r2SCAN+rVV10 predicts that BaAg2GeTeSe3 (P1) has a K/G of 2.39, a P-wave velocity VP of 3.02 km s⁻¹, a vt of 1.57 km s⁻¹, a Debye velocity of 1.75 km s⁻¹, a TD of 172 K and a theoretical minimum κL of 0.37 W/(m K).